* Ge_Ga substitutional defect near the Si3N4/GaN interface, polar-face model, 3.2 Å into the GaN from interface 1, the Ga face, (0001), of GaN against Si3N4: hybrid DFT (HSE06) (remark: one site in one model; a metastable level; this method missed its lab check) (0/-1) charge transition level above the VBM of GaN 3.15 eV
* H_i near the HfO2/GaN(0001) interface, 2.5 Å into the GaN from interface 1, the Ga face, (0001), of GaN against HfO2, bonded to 1 N at charge +1, bonded to 3 Ga at charge -1: HISS (remark: one site in one model; one charge is only metastable; the same calculation in HSE06 missed its lab check) (+1/0) charge transition level above the VBM of GaN 4.34 eV
* near-interface V_O–S defect in the Al2O3/GaN(0001) stack, 0.8 Å into the amorphous Al2O3 from interface 1, the Ga face, (0001), of GaN against Al2O3: hybrid DFT (HSE06) (remark: one site in one model; a metastable level; this method missed its lab check) (+1/0) charge transition level above the VBM of GaN 0.09 eV
* •N≡Ga3 dangling bond with an added F, near the interface of SiO2 on polar-face GaN, 1.1 Å into the GaN from interface 2, the N face, (000-1), of GaN against SiO2: hybrid DFT (HSE06) (remark: one site in one model; a metastable level; a lower structure may be missing; the passivant doesn't stay bonded at the defect; the defect moves or rebonds away from this site; this method missed its lab check) (0/-1) charge transition level above the VBM of GaN 2.35 eV, (-1/-2) charge transition level above the VBM of GaN 2.24 eV
* H-decorated N vacancy near the interface of Al0.25Ga0.75N grown pseudomorphically on GaN(0001), 1.0 Å into the Al0.25Ga0.75N from interface 1, the Ga face, (0001), of GaN against Al0.25Ga0.75N: HISS (remark: one site in one model; a metastable level in HSE06; the passivant doesn't stay bonded at the defect; the same calculation in HSE06 missed its lab check) (+2/+1) charge transition level above the VBM of GaN 3.05 eV